N12-SX gives Cd1 N2 Zr1 in R-3m, no. 166 a computed band gap Eg of 2.75 eV. r2SCAN meta-GGA gives TlNaCu2Se2 in P-3m1 a hole eff. mass (directional harmonic avg.) of 0.475 m₀.